With DFT-r2SCAN, we obtain for the (0001) surface of LiO2 (R-3m) a surface energy of 0.53 J/m².